transition-state theory on rev-vdW-DF2//r2SCAN+rVV10 predicts that the reaction O-H* + Hf(NMe2)4 → O-Hf(NMe2)3* + HNMe2 (Hf(NMe2)4 = tetrakis(dimethylamido)hafnium) at a full inhibitor layer of acetic acid (bound by AcOH + OH* → C2H3O2* + H2O; 0.7 per nm²) on SiOCH, modeled as methylated amorphous SiO<sub>2</sub> with 2.8 Si-CH<sub>3</sub> and 1.4 OH per nm² (cell footprint 1.45 nm², gas pressure set to 10 Pa) (remark: not checked against measurements; from a constrained structure, not a true saddle; one patch of a glass that a learned potential made; the slab may have a lower form; the top may be a constrained point on the way into the layer; with estimated vibrations) has a log10 of the site-normalized net reaction rate in s⁻¹ at 150 °C, with competing channels neglected of -4.4, a log10 of the site-normalized net reaction rate in s⁻¹ at 250 °C, with competing channels neglected of -4.6 and a log10 of the site-normalized net reaction rate in s⁻¹ at 350 °C, with competing channels neglected of -4.7.